Computed values

TiO₂-terminated tetragonal SrTiO₃(001), initially clean, with 5.0 HBr nm⁻² adsorbed, lateral cell area of 1.21 nm² | r2SCAN+rVV10 (remark: a rebuilt layer, which a real surface needn't reach) | back bonds broken per computational cell: 7
rhombohedral dibismuth tritelluride (R3̄m), germanium on the bismuth site, each chemical potential set to the energy per atom of the pure element | r2SCAN+rVV10 with HSE06 band edges (remark: not checked against measurements) | formation energy (E_F = E_g/2): 0.67 eV | ground-state defect charge for E_F − E_V = E_g/2: -1 e
free-standing (101) slab of tetragonal (P42/nmc) HfO₂ with 5 cation layers, atomic oxygen chemisorbed as peroxide, 4 per side in each 45 Å² surface cell, axes of the 3.6 × 3.6 × 5.2 Å cell | one-shot HSE06 on r2SCAN+rVV10 orbitals and geometries (remark: not checked against measurements; it may have no barrier to the lower form; only metastable; the k-mesh can miss a band edge) | average bulk-based EA of the two surfaces: 2.58 eV
a single Ni adatom at a close-packed step of Ta(110) | RPBE (remark: the same calculation in r2SCAN+rVV10 missed its lab check on metal adatoms) | E_ads at the step foot (vs. free atom, negative = bound): -4.872 eV
Co(CO)₄* → Co(CO)₃* + CO* step on a mixed Al/Co-terminated CoAl(110) slab carrying 3.3 co-adsorbed C₂H₅ per nm², simulation cell of 0.91 nm² in the surface plane | harmonic transition-state theory on RPBE//rev-vdW-DF2 (remark: it may split as it lands; the barrier may be too high, as the path starts above the reactants' lowest state; may be too fast, as any rise to the separated fragments isn't counted) | log10(k_f/s⁻¹) at 200 °C: 2.9 | log10(k_f/s⁻¹) at 300 °C: 4.5 | log10(k_f/s⁻¹) at 400 °C: 5.7
Ir(111) with one fcc-bound O atom per four top-layer Ir atoms (2×2 periodicity), C atom (bonded to 3 H, and to Ir of the surface) of intact adsorbed CH3, coverage 0.98 × 10¹⁴ cm⁻² | r2SCAN+rVV10 | d(C–H): 1.09 Å | adsorbate–surface C–Ir bond length: 2.10 Å | height above the topmost non-hydrogen atom of the adsorbate-free surface: 0.9 Å
reaction Co(acac)3* → Co(CH3C(O)CHC(CH2)O)(acac)2* + H* on Si-terminated CoSi2(111) precovered with 4.0 I per nm², 1.49 nm² cell, acac: acetylacetonate | harmonic transition-state theory on r2SCAN+rVV10//rev-vdW-DF2 (remark: the same calculation in rev-vdW-DF2 missed its lab check on clean surfaces' barriers; may be too fast, as any rise to the separated fragments isn't counted) | log10(k_f/s⁻¹) at 200 °C: -3.4 | log10(k_f/s⁻¹) at 300 °C: -0.6 | log10(k_f/s⁻¹) at 400 °C: 1.3 | log10 γ (reaction probability per gas-phase collision with the surface, no blocking by the layer, 300 °C): -10.2
wurtzite GaN (P63mc), Mg on Ga's site next to a vacancy of Ga, net spin 2 μB at charge -2 and 1 μB at charge -3 | HISS (remark: the pair isn't bound at some charges; such values missed their lab check) | emission FWHM at 0 K for electron capture in charge state -2: 0.45 eV | FWHM at 0 K of the luminescence from hole capture by a centre of charge -3: 0.43 eV
a-In-Ga-O (cation ratio In:Ga = 2:1), O atom (bonded to 3 In and 1 Ga; 3.77 Å from the defect) at an O vacancy with one H 4.1 Å away (charge -1; as H on metal; the missing O was bonded to 1 In and 2 Ga; the metals nearest to the vacant site are In at 1.6 Å, In at 1.6 Å, In at 2.9 Å, In at 3.2 Å and Ga at 3.5 Å) | HSE06 on r2SCAN geometries (remark: such values missed their lab check; a learned potential made the glass; metals trap two of the electrons, and in HSE06 such forms are almost never as stable as charge +1) | NQCC C_Q for ¹⁷O: 3.72 MHz
bare TiN(100) surface, C atom (bonded to H and 2 C, and to Ti of the surface; one of 2 alike) of intact adsorbed CoCp(CO)2, coverage 0.86 × 10¹⁴ cm⁻² | PBEsol ΔSCF on r2SCAN+rVV10 geometries (remark: not checked against measurements; partly dissociated, with a bond stretched by over 18%) | core-level C 1s binding-energy shift (relative to C bonded to H, 2 C and Co in gaseous CoCp(CO)2, after adding the adsorbate-free surface's work function): -3.76 eV
clean Al(111), N atom (bonded to 2 C and Zr, and to Al of the surface; one of 2 alike) of intact adsorbed ZrCp(NMe2)3, coverage 0.91 × 10¹⁴ cm⁻² | RPBE ΔSCF on r2SCAN+rVV10 geometries (remark: not checked against measurements; partly dissociated, with a bond stretched by over 18%) | core-level N 1s binding-energy shift (relative to N bonded to 2 C and Zr in gaseous ZrCp(NMe2)3, a mean over 3 such atoms, after adding the adsorbate-free surface's work function): -0.20 eV
2H-MoS2 (P63/mmc), F on S's site next to O on S's site, 2H polytype, at the measured lattice, charge +1, C3v symmetry, local vibrational mode: the 2nd highest of 3, 2-fold degenerate | RPBE | harmonic frequency ω: 499 cm⁻¹